Computed values

Crystal & Case & Theory & Remark & Result \\
\hline
a-InGaZnO$_{4}$ (cooling rate 270 K/ps) & O atom (bonded to 1 In, 2 Ga and 1 Zn; to 1 In, 1 Ga and 1 Zn without the defect; 3.07 Å from the defect) at an O vacancy (charge +2; the missing O was bonded to 1 In, 1 Ga and 2 Zn; nearest metals Zn at 1.6 Å, In at 2.3 Å, Zn at 2.3 Å, Ga at 2.7 Å and In at 3.4 Å) & r²SCAN & such values missed their lab check; a learned potential made the glass & quadrupole coupling C_Q of ¹⁷O 3.37 MHz; field-gradient asymmetry η 0.89 \\
non-crystalline In–Ga–Zn oxide with [In]:[Ga]:[Zn] = 3:1:2 & O atom (bonded to 2 In, 1 Ga and 1 Zn at 1.90 to 2.33 Å), undefected host, quenched structure no. 7 & r2SCAN with semicore states & such values missed their lab check; a learned potential made the glass & quadrupole coupling C_Q of ¹⁷O 2.94 MHz \\
non-crystalline In–Ga–Zn oxide with [In]:[Ga]:[Zn] = 5:1:6 & O atom (bonded to 1 In, 1 Ga and 1 Zn; 3.25 Å from the defect) at an O vacancy holding two H (charge 0; as two H on metals; the missing O was bonded to 3 In; nearest metals In at 2.0 Å, In at 2.4 Å, In at 2.5 Å, In at 2.6 Å and In at 3.1 Å) & LAK on r2SCAN geometries & such values missed their lab check; a learned potential made the glass; includes a lasting rearrangement of the glass & quadrupole coupling C_Q of ¹⁷O 2.91 MHz \\
amorphous In-Ga-Zn oxide (In:Ga:Zn = 1:1:4) & O atom (bonded to 4 Zn at 1.92 to 2.01 Å), defect-free, quenched sample 2 & r²SCAN & such values missed their lab check; a learned potential made the glass & quadrupole coupling C_Q of ¹⁷O 3.03 MHz; field-gradient asymmetry η 0.78 \\